formula, symmetry, case, theory, remark, result
"Si(110), with one H on each top Si atom", -, "etch step (*Si)(*SiH)2Si• + CH2F2(g) → (*Si)(*SiH)2SiF + CH2F(g) (the dangling bond taking F from CH2F2), 1.25 nm² cell", r2SCAN+rVV10, this method missed its lab check on barriers; semilocal DFT tends to lower or remove radicals' barriers, "activation barrier (from the adsorbed state) 0.93 eV; transition-state energy (relative to the separated reactants) 0.78 eV; reverse barrier (from the adsorbed products) 1.55 eV; overall barrier (largest rise from any state to a later one, desorption included) 0.93 eV"
hafnon (HfSiO4), -, "boron–yttrium complex (B_{Si}–Y_{Hf}), in its lowest form at each charge", r2SCAN, not checked against measurements, lowest principal value of the elastic dipole (positive if it expands the crystal) (charge 0) 4.7 eV; middle principal value of the elastic dipole (positive if it expands the crystal) (charge 0) 8.2 eV; highest principal value of the elastic dipole (positive if it expands the crystal) (charge 0) 11.6 eV
RhSi, Pnma, "interstitial I, most stable site, I takes a site of Si and pushes that atom out, I next to 6 Rh and 4 Si, host Si displaced off the lattice sites", r2SCAN, "rough, from a coarse k-mesh", relaxation volume 28.6 Å³
amorphous In-Ga-Zn-O (In:Ga:Zn = 1:3:6), -, "Ga atom (bonded to 4 O at 1.81 to 1.90 Å), defect-free, quenched sample 5", LAK on r2SCAN geometries, such values missed their lab check; a learned potential made the glass, quadrupole coupling C_Q of ⁷¹Ga -10.3 MHz
amorphous Ga-Zn-O with Ga:Zn = 1:5, -, "Zn atom (bonded to 3 O; to 4 O without the defect; 2.71 Å from the defect) at interstitial H (charge +1; as a hydroxyl; nearest metals Zn at 2.5 Å, Zn at 2.6 Å, Zn at 2.6 Å, Zn at 2.7 Å and Zn at 2.7 Å)", LAK on r2SCAN geometries, such values missed their lab check; a learned potential made the glass; includes a lasting rearrangement of the glass, quadrupole coupling C_Q of ⁶⁷Zn 50.1 MHz
reaction AlCpI2* → AlCpI* + I* on Al/Cu-terminated θ-CuAl2(101), -, -, harmonic transition-state theory on r2SCAN+rVV10//rev-vdW-DF2, the same calculation in rev-vdW-DF2 missed its lab check on barriers, log10 of the forward rate constant in s⁻¹ (200 °C) 12.5; log10 of the forward rate constant in s⁻¹ (300 °C) 12.6; log10 of the forward rate constant in s⁻¹ (400 °C) 12.6; log10 of the reaction probability per collision from the gas (300 °C) 0.0
tetragonal (P42/nmc) HfO2 co-doped with 6.25 at.% Y and 6.25 at.% Nb (cation basis), -, "clamped to the polar phase's (001) plane at -2% biaxial strain, in its own lowest orientation, one quasi-random Hf28Y2Nb2O64 cell", LDA, "the same calculation in r2SCAN+rVV10 missed its lab check; the tetragonal cell is distorted, and is tetragonal only on average", energy relative to the polar Pca21 film 33.2 meV per formula unit
one Cl atom replacing one O atom in amorphous In-Ga-Zn oxide (In:Ga:Zn atomic ratio 1:1:2), -, "at an O site originally bonded to Zn at 1.94 Å, Zn at 2.00 Å, In at 2.12 Å, Ga at 2.14 Å", HSE06 (relaxed in HSE06), a learned potential made the glass; not checked against measurements; one site in one model; includes a lasting rearrangement of the glass, "reaction energy of filling the O vacancy (negative if favourable) (from ½Cl2, charge 0 when empty and +1 when filled, Fermi level at the conduction band minimum) -1.89 eV; reaction energy of filling the O vacancy (negative if favourable) (from ½Cl2, charge +2 when empty and +1 when filled, Fermi level at the conduction band minimum) -3.09 eV"
Ni2Si, Pnma, "Os migration by the vacancy mechanism, on Ni's site, paired with a vacancy of Ni, axes b < a < c", optB86b-vdW on r2SCAN geometries, not checked against measurements; activation energies built on it missed their lab check, migration barrier (along [010]) 1.67 eV; upper bound on the migration barrier (within the (100) plane) 2.40 eV; upper bound on the migration barrier (in all three dimensions) 2.74 eV; top of the highest hop in which the guest moves (above the lowest guest-vacancy pair) 1.67 eV
amorphous In-Zn-O with In:Zn = 5:1, -, "O atom (of a hydroxyl; neighbours In at 2.17 Å (which has 6 O), In at 2.25 Å (6 O), In at 2.25 Å (5 O); H at 0.987 Å; 0.99 Å from the defect) at interstitial H (charge +1; as a hydroxyl; nearest metals In at 2.6 Å, In at 2.7 Å, In at 2.7 Å, In at 2.8 Å and In at 2.8 Å), 1 eV broadening, energy scale calibrated to ZnO's measured peak", r2SCAN with half a core hole, not checked against measurements; a learned potential made the glass, peak cross-section of the O K-edge absorption (1st of 2 peaks) 0.78 Mb; peak cross-section of the O K-edge absorption (2nd of 2 peaks) 1.46 Mb
diamond-cubic Ge, "Fd-3m, #227", "cobalt substitutional (Co_{Ge}), at the measured lattice, charge -2, spin 3/2, about Td symmetry, nucleus: Ge with 4 Ge at 2.44 to 2.46 Å, 10.11 Å from the atom with the most spin, mean of 12 alike", DD-PBE0 on HSE06 geometries, -, net spin on the atom (in its Voronoi cell) 0.007 electrons
amorphous In-Ga-Zn-O (In:Ga:Zn = 3:1:2), -, "In atom (neighbours O at 2.06, 2.11, 2.17 and 2.19 Å; H at 1.81 Å; nearest metal Zn at 3.01 Å; 1.81 Å from the defect) at an O vacancy holding one H (charge -1; as H on metal; the missing O was bonded to 3 In; nearest metals In at 1.9 Å, In at 2.2 Å, In at 2.2 Å, Zn at 3.5 Å and Zn at 3.5 Å)", LAK on r2SCAN geometries, "such values missed their lab check, which had only other elements; a learned potential made the glass; it may ionize in a larger cell; metals trap two of the electrons, and in HSE06 such forms are almost never as stable as charge +1; includes a lasting rearrangement of the glass", quadrupole coupling C_Q of ¹¹⁵In 223 MHz; field-gradient asymmetry η 0.75
surface decomposition of CHNH2* to CHNH* + H* on the Si termination of Mo5Si3(110), -, -, harmonic transition-state theory on r2SCAN+rVV10//rev-vdW-DF2, the same calculation in rev-vdW-DF2 missed its lab check on barriers, "log10 of the forward rate constant in s⁻¹ (200 °C) 0.7; log10 of the forward rate constant in s⁻¹ (300 °C) 2.9; log10 of the forward rate constant in s⁻¹ (400 °C) 4.5; log10 of the backward rate constant in s⁻¹ (300 °C, per site at unit coverages) -1.7"
glassy In2O3, -, "O atom (neighbours In at 2.05 Å (which has 5 O), In at 2.07 Å (5 O), In at 2.09 Å (6 O)), defect-free, quenched sample 6, 1 eV broadening, energy scale calibrated to ZnO's measured peak", r2SCAN with half a core hole, such values missed their lab check; a learned potential made the glass, onset of the O K-edge absorption (where the cross-section reaches 0.25 Mb) 531.35 eV; centroid of the O K-edge absorption (over 528 to 548 eV) 538.69 eV; peak energy of the O K-edge absorption (1st of 3 peaks) 533.6 eV; peak energy of the O K-edge absorption (2nd of 3 peaks) 539.8 eV; peak energy of the O K-edge absorption (3rd of 3 peaks) 545.7 eV
"oxygen-deficient ferroelectric o-phase ZrO2 (Pca2_1), uncompensated, O-site vacancy fraction 3.12%", -, "(001) film at 0% biaxial strain, Zr32O62 cell, uniform polarization reversal with oxygen crossing the cation planes, through Pbcm", r2SCAN+rVV10, -, mean travel of the anions relative to the cations 0.692 Å; effective charge of an anion over its travel -2.02 e
hydroxylated α-cristobalite SiO2(101) surface (4.9 ≡Si–OH per nm²) with HCl added at 4.9 per nm², -, "one impact of a neutral 25 eV Ar atom, incident along the normal, aimed at a point 0.1 Å from the highest Si atom, on a line that passes 1.42 Å from Cl 2.3 Å above the top and 0.07 Å from H 0.8 Å above the top, slab at 0 K", r2SCAN, "not checked against measurements; one trajectory, not a mean", "lasting energy change (of the relaxed slab and whatever left it, at rest, over the untouched slab and the free projectile) 1.02 eV"
aqueous-phase reaction of HF2⁻ with Si(SiH3)(OH)2-SiH3 (Si cluster model) that breaks the Si-Si bond, -, "2 further explicit waters, etchant at 1 mol/L, associative path", ωB97M-V/C-PCM//B3LYP-D4, "this method missed its lab check; in ωB97M-V/SMD it lies below a neighboring minimum, so is no barrier from that side", "Gibbs energy of the third transition state relative to the separated reactants (3 H transfers, 25 °C) 26.9 kJ/mol"
N vacancy near the Si3N4-on-Si(001) interface after F addition to the defect, -, 2.1 Å into the amorphous Si3N4 from interface 1, r2SCAN, one site in one model; shallow levels aren't counted; includes a wider rearrangement of the stack; the defect moves or rebonds away from this site, stable charge across the gap of Si 0.00 e
the reaction Rh(C2H4)2Cp(g) + 49/6 O3(g) → Rh(s) + 9 CO2(g) + 13/2 H2O(g), -, -, rev-vdW-DF2, "this method missed its lab check, putting depositions too far uphill", electronic reaction energy -62.69 eV; reaction free energy with each gas at 1 bar (200 °C) -66.39 eV; reaction free energy with each gas at 1 bar (300 °C) -67.25 eV; reaction free energy with each gas at 1 bar (400 °C) -68.09 eV
cubic Mo3Al, "Pm-3n, #223", "Sn impurity, rich limits set by the pure elements or spontaneous vacancies, ignoring other compounds", r2SCAN, this method missed its lab check; this route is in doubt, "equilibrium activation energy of diffusion by Mo vacancies, from its most stable site (Mo-rich) 7.90 eV; equilibrium activation energy of diffusion by Mo vacancies, from its most stable site (Al-rich) 6.19 eV"
sapphire (Al2O3), -, "zinc–vacancy complex (Zn_{Al}–V_{O}), charge +2, spin 1/2, about C1 symmetry, nucleus: Zn with 5 O at 1.90 to 2.01 Å, part of the defect, 2.0 Å from the atom with the most spin", r2SCAN on HSE06 geometries, the isotropic part lacks core polarization, isotropic ⁶⁷Zn hyperfine coupling a -77.7 MHz; axial ⁶⁷Zn hyperfine coupling b (A∥ = a + 2b) -18.5 MHz
Ta segregated at the Σ5 (310)[001] symmetric tilt grain boundary in fcc Ir, -, one solute atom per 0.94 nm², RPBE, the same calculation in r2SCAN missed its lab check, segregation energy from a substitutional site in bulk Ir (negative if bound) (most stable site) -0.31 eV
amorphous In-Ga-Zn-O (In:Ga:Zn = 4:1:1), -, "In atom (bonded to 6 O; 3.21 Å from the defect) at interstitial H (charge -1; as a hydroxyl; nearest metals In at 2.6 Å, In at 2.7 Å, In at 2.8 Å, Zn at 3.2 Å and In at 3.2 Å)", HSE06 on r2SCAN geometries, "such values missed their lab check, which had only other elements; a learned potential made the glass; it may ionize in a larger cell; metals trap two of the electrons, and in HSE06 such forms are almost never as stable as charge +1", quadrupole coupling C_Q of ¹¹⁵In 151 MHz
baddeleyite-type HfO2, -, "scandium–hydrogen complex (Sc_{Hf}–H_{i}), charge 0", r2SCAN, such values missed their lab check, "initial-state O 1s binding-energy shift from the perfect crystal (one atom 3.1 Å from the defect's centre, the 3rd highest in value of 3 sorts there) -0.15 eV; initial-state O 1s binding-energy shift from the perfect crystal (one atom 3.1 Å from the defect's centre, the 2nd highest in value of 3 sorts there) 0.01 eV; initial-state O 1s binding-energy shift from the perfect crystal (one atom 3.1 Å from the defect's centre, the highest in value of 3 sorts there) 0.07 eV; initial-state O 1s binding-energy shift from the perfect crystal (one atom 3.5 Å from the defect's centre) 0.03 eV; initial-state O 1s binding-energy shift from the perfect crystal (one atom 3.7 Å from the defect's centre) 0.05 eV; initial-state O 1s binding-energy shift from the perfect crystal (one atom 5.3 Å from the defect's centre) 0.18 eV"
W on Si's site near the interface of SiO2 on Si3N4, -, "1.2 Å into the amorphous SiO2 from interface 2, at a site bonded to 1 N + 3 O", r2SCAN, one site in one model; a metastable level in HSE06; includes a wider rearrangement of the stack; the same calculation in HSE06 missed its lab check, transition level above valence band of amorphous Si3N4 (0/-1) 2.77 eV
(2×1)-reconstructed Si0.5Ge0.5(100) surface with each dimer atom terminated by one hydrogen atom, -, "etch step (*Ge)(*Si)Ge(OH)2 + H2O(g) → (*Ge)Ge(OH)3 + *SiH (H2O breaking the Ge-Si back bond; once the site has reacted with 1 H2O), at the Ge that starts bonded to O at 1.79, O at 1.80, Si at 2.40 and Ge at 2.44 Å, whose 2.40 Å bond breaks, 1.22 nm² cell", RPBE//r2SCAN+rVV10, not checked against measurements; one random arrangement of the alloy, adsorption energy before reaction (negative if bound) -0.19 eV; reaction energy (from the separated reactants to the product) 0.44 eV
"bare tetragonal SrTiO3(001), TiO2-ended", -, "ordered monolayer of the phosphonic acid C18H39O3P (R-PO(OH)2 → RPO3H* + H*, R = octadecyl, H* on a surface anion), 3.3 molecules per nm², 1 per cell", rev-vdW-DF2, this kind of calculation missed its lab check, "monolayer thickness (from the uncoated surface's top atom to the molecules', not counting H) 16.2 Å"
gas-phase dissociation GaMe3(py) → GaMe3 + pyridine, -, py: pyridine, ωB97M-V//ωB97X-D3(BJ), not checked against measurements, bond dissociation energy at 0 K 0.76 eV
luzonite Ga0.75Al0.25As, "P-43m, #215", "cobalt-on-aluminum substitution (Co_{Al}), an ordered alloy, with the pure elements as reservoirs", r2SCAN with HSE06 band edges, not checked against measurements, formation energy with Fermi level in mid gap 1.69 eV; most stable charge with Fermi level in mid gap -1 e
6-atom magnesium nucleus on the clean TaC(100) surface, -, lowest heaped or upright form, r2SCAN+rVV10, -, shortest Mg-Mg distance within the cluster 3.01 Å; shortest distance to a surface C atom 2.18 Å; net Hirshfeld spin moment on the cluster 0.0 μB; adhesion energy against the free cluster frozen in this shape (positive if bound) 8.38 eV
hexagonal GaN, -, "arsenic–arsenic complex (As_{N}–As_{N}), net spin 1 μB at charge +1 and 0 μB at charge 0", HSE06, "from an extrapolated curve; such barriers missed their lab check, and real ones can be far lower", classical capture barrier from the configuration-coordinate curves (hole capture at charge 0) 0.33 eV
"InSb:Cd (F-43m, N_Cd = 4.5×10²⁰ cm⁻³, 3.12% of In sites)", -, "periodic array of neutral dopants, at the undoped r2SCAN+rVV10 lattice, no spin-orbit coupling", r2SCAN, the same calculation in HSE06 missed its lab check, calculated change in the band gap (undoped host with as many holes in jellium) 0.004 eV; rise of the absorption edge (undoped host with as many holes in jellium) 0.407 eV; optical effective mass (undoped host with as many holes in jellium) 0.377 m_e; unscreened plasma energy (undoped host with as many holes in jellium) 1.28 eV